First-principles data

| crystal | symmetry | system | functional | remark | result |
|---|---|---|---|---|---|
| SiMe4 adsorbed on bare amorphous InGaZnO4 | - | associative (non-dissociative) adsorption at 0.86 nm⁻² | RPBE-D3//r2SCAN+rVV10 | not checked against measurements; one small patch, and a learned potential made the glass | adsorption energy (negative if bound) -0.80 eV |
| clean Mo(110) | - | reaction MoO2Br2 → MoOBr2* + O* at a full inhibitor layer of acetylacetone (enol) (bound by Hacac → C5H7O2* + ½ H2; 3.3 per nm²), 1.54 nm² supercell, gas pressure 10 Pa | transition-state theory on r2SCAN+rVV10 | not checked against measurements; from a constrained structure, not a true saddle; the top may be a constrained point on the way into the layer; with estimated vibrations | log10 of the reverse rate constant in s⁻¹ (400 °C) 2.8 |
| otherwise hydrogen-terminated Si(110) surface | - | band of the bend of GeH bonded to Ge and two Si (2 modes per cell) at the reacting site after the step SiH4(g) → SiH3* + H* (at two bonded surface atoms (bare Ge and bare Ge)), in-plane cell area of 1.3 nm² | PBEsol | not checked against measurements; the product may have lower forms; rough, from few k-points | infrared intensity (per cell, summed over both in-plane directions) 550 km/mol |
| clean Ru(0001) | - | RuO4 adsorbed on a full inhibitor layer of HCOOH (bound by HCOOH → CHO2* + ½ H2; 7.6 per nm²), less one molecule per cell,, A = 1.57 nm² per cell | transition-state theory on r2SCAN+rVV10 | not checked against measurements; the inhibitors move aside, over an unknown barrier; with estimated vibrations | Arrhenius activation energy of molecular desorption (250 °C) 2.59 eV; log10 of the prefactor of molecular desorption in s⁻¹ (250 °C) 17.7; log10 of the rate constant of molecular desorption in s⁻¹ (150 °C) -13.2; log10 of the rate constant of molecular desorption in s⁻¹ (250 °C) -7.2; log10 of the rate constant of molecular desorption in s⁻¹ (350 °C) -3.2 |
| monoclinic HfO2 | P21/c | Ru on Hf's site, charge -3, spin 1/2, about C1 symmetry, nucleus: O with 2 Hf at 1.93 to 1.94 Å, 3.13 Å from the atom with the most spin | HSE06 | this charge is never the stable one | isotropic ¹⁷O hyperfine coupling a -2.63 MHz; axial ¹⁷O hyperfine coupling b (A∥ = a + 2b) -0.90 MHz; quadrupole coupling eQVzz/h of ¹⁷O 1.33 MHz; field-gradient asymmetry η 0.56; net spin on the atom (in its Voronoi cell) 0.006 electrons; net p spin on the atom (in its PAW sphere) 0.003 electrons |
| α-cristobalite SiO₂(101) terminated by 4.9 non-geminal single silanol groups per nm² | - | reaction O-HfBr3* + H → O-HfBr2* + HBr (ligand's removal by a hydrogen atom; following O-H* + HfBr4 → O-HfBr3* + HBr; the grafted Hf is bonded to one O and one OH of the surface), A = 1.63 nm² per surface cell | r2SCAN+rVV10 | - | Bader charge of the reacting Hf atom at the transition state 2.13 e; Bader charge of the reacting Br atom at the transition state -0.28 e; Bader charge of the reacting H atom at the transition state 0.09 e |
| C | Fd-3m | Cl on C's site, charge -1, 2 unpaired electrons, no free-carrier scattering | HSE06 (partly with r2SCAN force constants) + T-matrix and Boltzmann transport | the same calculation in r2SCAN missed its lab check on dopants that give free carriers; leaves out scattering by the defect's spin or reorientation; from a small supercell, whose images affect the defect strongly | threshold defect concentration (lowering the lattice thermal conductivity at 300 K by 10%) 1.3e+18 cm⁻³; threshold defect concentration (lowering the lattice thermal conductivity at 300 K by 50%) 1.9e+19 cm⁻³ |
| clean Co(0001) | - | band of the symmetric C-H stretch of CH2 bonded to C and S (one mode per cell) at the reacting site after the step EtSH → SEt* + H* (EtSH dissociates at a bond to H), in-plane cell area of 0.8 nm² | rev-vdW-DF2 | such values missed their lab check in r2SCAN+rVV10; the product may have lower forms | harmonic wavenumber 2957 cm-1 |
| PSG with a cation fraction P/(P + Si) of 1/9 (model Si₃₂P₄O₇₄) | - | reaction P-O + HCl → P-Cl + H-O of one molecule with one P-O bond, one site chosen for a low-lying TS, d(P–O) = 1.6 Å, ∠P–O–P = 133°, 4 O on the attacked P, 2 P on the leaving O | transition-state theory on r2SCAN+rVV10 | not checked against measurements; the glass is a bond-switching model; other bonds change too; may be several orders of magnitude too high; the highest of 2 saddles; rough, as the saddle's unstable mode wasn't resolved; a higher saddle may lie on the way; no tunnelling or back reaction | log10 of the rate constant in s⁻¹ (once the molecule is beside the bond, 25 °C) -14.5; log10 of the rate per bond in s⁻¹ (in equilibrium with the gas at 1 bar, 25 °C) -17.1 |
| CF₂C(O)CC(O)O_ads on copper (111) | - | - | optB88-vdW//rev-vdW-DF2 | the same calculation in rev-vdW-DF2 missed its lab check | formation energy (against H2O(g), CH4(g), HF(g) and H2(g)) 8.88 eV |
| gas-phase ion-pair formation e⁻ + ZrF4(PMe3) → ZrF4⁻ + PMe3⁺ + e⁻ | - | - | B2GP-PLYP-D3(BJ)//ωB97X-D3(BJ) | not checked against measurements | thermochemical threshold energy at 0 K 8.09 eV |
| α-Al₂O₃ | R-3c, no. 167 | point defect Cd_Al, defects of charge -1, no scattering by free electrons or holes, mean over crystal directions | PBEsol (partly with r2SCAN force constants) + T-matrix and Boltzmann transport | the same calculation in r2SCAN missed its lab check on dopants that give free carriers; the defect's scattering is probably a little low; may not be converged in the phonon mesh | lattice thermal conductivity at 300 K (1e17 defects/cm³) 36.4 W/(m K); lattice thermal conductivity at 300 K (1e18 defects/cm³) 36.2 W/(m K); lattice thermal conductivity at 300 K (1e19 defects/cm³) 34.2 W/(m K); lattice thermal conductivity at 300 K (1e20 defects/cm³) 26.1 W/(m K); lattice thermal conductivity at 300 K (1e21 defects/cm³) 12.5 W/(m K) |
| dissociation of adsorbed NH₂N into adsorbed NHN and H on W(110) | - | - | rev-vdW-DF2 | not checked against measurements | reaction energy (each species adsorbed separately) -0.64 eV |
| (211) twin interface in beta-tin | - | - | RPBE | not checked against measurements; a lower structure may exist; the work of separation may be too high; the cut leaves faces that lie above the crystal's plain ones; may depend on the cell's size | work of separation 0.62 J/m² |